Q: What does r2SCAN meta-GGA give for orthorhombic Sr2Au3As (Fmmm)?
A: The mean Sr Bader volume is 18.8 Å³, the mean Au Bader volume is 28.7 Å³ and the mean As Bader volume is 27.4 Å³.

Q: What does r²SCAN+rVV10 give for monoclinic TiSnSe4 (C2/m)?
A: The mean Ti Bader volume is 9.8 Å³, the mean Sn Bader volume is 16.5 Å³ and the mean Se Bader volume is 30.0 Å³.

Task: estimate the r2SCAN meta-GGA result for orthorhombic Ni2PtS4 (Imma).
Answer: mean Ni Bader volume 11.3 Å³, mean Pt Bader volume 15.4 Å³ and mean S Bader volume 18.8 Å³

Task: estimate the r2SCAN meta-GGA result for orthorhombic LaCuAl4 (Cmcm).
Answer: mean La Bader volume 22.2 Å³, mean Cu Bader volume 25.3 Å³ and mean Al Bader volume 16.2 Å³

Q: What does r2SCAN meta-GGA give for orthorhombic La2Pt8As (Amm2)?
A: The mean La Bader volume is 20.1 Å³, the mean Pt Bader volume is 19.2 Å³ and the mean As Bader volume is 15.3 Å³.

Task: estimate the r2SCAN meta-GGA result for Sc2MgRuC (P4/mmm).
Answer: mean Sc Bader volume 12.2 Å³, mean Mg Bader volume 9.5 Å³, mean Ru Bader volume 30.9 Å³ and mean C Bader volume 12.8 Å³

Q: What does r²SCAN+rVV10 give for C15H11BrF3NO2S (P21)?
A: The mean F Bader volume is 15.8 Å³.

Q: What does r2SCAN meta-GGA give for tetragonal YCoRhGe2 (I-4m2)?
A: The mean Y Bader volume is 15.4 Å³, the mean Co Bader volume is 13.9 Å³, the mean Rh Bader volume is 19.2 Å³ and the mean Ge Bader volume is 17.8 Å³.

Q: What does r2SCAN meta-GGA give for orthorhombic Ca3Ga2As4 (Pnnm)?
A: The mean Ca Bader volume is 14.3 Å³, the mean Ga Bader volume is 16.9 Å³ and the mean As Bader volume is 34.7 Å³.

Task: estimate the r2SCAN meta-GGA result for monoclinic Pd2AuGa4 (C2/m).
Answer: mean Pd Bader volume 19.4 Å³, mean Au Bader volume 22.7 Å³ and mean Ga Bader volume 14.8 Å³

Q: What does r²SCAN+rVV10 give for C14H11ClN2O4S (P21)?
A: The mean C Bader volume is 10.0 Å³, the mean H Bader volume is 4.8 Å³, the mean O Bader volume is 17.6 Å³, the mean N Bader volume is 14.8 Å³, the mean S Bader volume is 5.5 Å³ and the mean Cl Bader volume is 28.7 Å³.

Task: estimate the r2SCAN meta-GGA result for monoclinic Hf3Co4As4 (Pm).
Answer: mean Hf Bader volume 13.4 Å³, mean Co Bader volume 13.0 Å³ and mean As Bader volume 19.9 Å³

Q: What does r2SCAN meta-GGA give for beta-Ti3Au?
A: The mean Ti Bader volume is 12.7 Å³ and the mean Au Bader volume is 27.6 Å³.

Q: What does r2SCAN meta-GGA give for triclinic NiPt2Cu4 (P1)?
A: The mean Ni Bader volume is 11.0 Å³, the mean Pt Bader volume is 16.8 Å³ and the mean Cu Bader volume is 10.9 Å³.

Task: estimate the r2SCAN meta-GGA result for monoclinic Cr2Mn5N2 (C2/m).
Answer: mean Cr Bader volume 13.7 Å³, mean Mn Bader volume 12.6 Å³ and mean N Bader volume 10.1 Å³

Task: estimate the r2SCAN meta-GGA result for orthorhombic MgNiAl4 (Cmcm).
Answer: mean Mg Bader volume 6.5 Å³, mean Ni Bader volume 29.8 Å³ and mean Al Bader volume 15.3 Å³

Task: estimate the r2SCAN meta-GGA result for orthorhombic GdNi12B6 (Cmc2_1).
Answer: mean Gd Bader volume 16.6 Å³, mean Ni Bader volume 10.5 Å³ and mean B Bader volume 7.7 Å³

Task: estimate the r2SCAN meta-GGA result for tetragonal Ti8FeAg3 (P4/mmm).
Answer: mean Ti Bader volume 13.7 Å³, mean Fe Bader volume 17.5 Å³ and mean Ag Bader volume 21.9 Å³

Task: estimate the r2SCAN meta-GGA result for tetragonal CaLa2InC (P4/mmm).
Answer: mean Ca Bader volume 15.5 Å³, mean La Bader volume 26.0 Å³, mean In Bader volume 50.9 Å³ and mean C Bader volume 20.1 Å³

Task: estimate the r²SCAN+U result for Rb2NaU2O7 (Cmcm).
Answer: mean Rb Bader volume 26.1 Å³, mean Na Bader volume 10.3 Å³, mean U Bader volume 14.8 Å³ and mean O Bader volume 16.7 Å³

Q: What does r2SCAN meta-GGA give for perovskite-type DyRh3B?
A: The mean Dy Bader volume is 14.3 Å³, the mean Rh Bader volume is 17.2 Å³ and the mean B Bader volume is 6.5 Å³.

Q: What does r2SCAN meta-GGA give for triclinic Sr4Ru4O11 (P1)?
A: The mean Sr Bader volume is 15.7 Å³, the mean Ru Bader volume is 12.5 Å³ and the mean O Bader volume is 11.8 Å³.

Task: estimate the r²SCAN+rVV10 result for monoclinic Na3LiTh2Se6 (C2/m).
Answer: mean Na Bader volume 9.7 Å³, mean Li Bader volume 4.4 Å³, mean Th Bader volume 21.7 Å³ and mean Se Bader volume 39.6 Å³

Task: estimate the r2SCAN meta-GGA result for monoclinic Ba2YAg5S6 (C2/m).
Answer: mean Ag Bader volume 20.0 Å³, mean Ba Bader volume 26.0 Å³, mean Y Bader volume 14.8 Å³ and mean S Bader volume 26.5 Å³

Q: What does r²SCAN+rVV10 give for monoclinic ClF (P2_1/c)?
A: The mean Cl Bader volume is 21.8 Å³ and the mean F Bader volume is 13.6 Å³.

Task: estimate the r²SCAN+rVV10 result for AgBiSe3 (Cmcm).
Answer: mean Ag Bader volume 19.1 Å³, mean Bi Bader volume 25.4 Å³ and mean Se Bader volume 27.4 Å³

Q: What does r²SCAN+rVV10 give for monoclinic K2PdBr4Cl2 (C2/m)?
A: The mean K Bader volume is 21.3 Å³, the mean Pd Bader volume is 13.5 Å³, the mean Br Bader volume is 33.9 Å³ and the mean Cl Bader volume is 28.9 Å³.

Q: What does r2SCAN meta-GGA give for cubic CoInCr4Se8 (F-43m)?
A: The mean Co Bader volume is 15.4 Å³, the mean In Bader volume is 20.8 Å³, the mean Cr Bader volume is 10.9 Å³ and the mean Se Bader volume is 27.8 Å³.

Task: estimate the r2SCAN meta-GGA result for trigonal ScRhSb2 (P-3m1).
Answer: mean Sc Bader volume 12.0 Å³, mean Rh Bader volume 19.5 Å³ and mean Sb Bader volume 28.7 Å³

Q: What does r2SCAN meta-GGA give for tetragonal ZrRh4Zn2Si (P4/mmm)?
A: The mean Zr Bader volume is 12.1 Å³, the mean Rh Bader volume is 16.8 Å³, the mean Zn Bader volume is 11.0 Å³ and the mean Si Bader volume is 10.9 Å³.

Q: What does r2SCAN meta-GGA give for tetragonal CdBeSe2 (I-42d)?
A: The mean Cd Bader volume is 21.1 Å³, the mean Be Bader volume is 2.4 Å³ and the mean Se Bader volume is 32.6 Å³.

Q: What does r²SCAN+rVV10 give for monoclinic La6RuSe5 (C2/m)?
A: The mean La Bader volume is 23.3 Å³, the mean Ru Bader volume is 33.4 Å³ and the mean Se Bader volume is 33.3 Å³.